DFT results

- polar orthorhombic (Pca21) Hf0.5Zr0.5O2 with Ga on 12.5% of the cation sites and compensating vacancies on 3.12% of the O sites, clamped to the polar phase's (111) plane at -2% biaxial strain, in its own lowest orientation, one quasi-random Hf14Zr14Ga4O62 cell: r2SCAN (remark: not checked against measurements; the monoclinic phase is strongly distorted; the best-oriented polar phase is strongly distorted) ΔE relative to the m-phase film 21.2 meV per formula unit
- ZrO$_{2}$ + 6.25 at.% Al + 6.25 at.% Ta (cation basis), orthorhombic Pbca, antipolar, film constrained in plane to the (001) net of the polar phase, biaxially strained by +2%, own lowest-energy orientation, alloy modeled by one Zr$_{28}$Al$_{2}$Ta$_{2}$O$_{64}$ SQS: r²SCAN+rVV10 (remark: not checked against measurements) ΔE relative to the m-phase film 77.3 meV per formula unit
- vacancy-compensated Sr-doped Pca2₁ ZrO$_{2}$, Sr on 6.25% of cation sites and vacancies on 3.12% of O sites, film constrained in plane to the (111) net of the polar phase, biaxially strained by +2%, own lowest-energy orientation, alloy modeled by one Zr$_{30}$Sr$_{2}$O$_{62}$ SQS: HSE06 on r²SCAN+rVV10 geometries (remark: not checked against measurements; the best-oriented polar phase is strongly distorted) ΔE relative to the m-phase film -19.2 meV per formula unit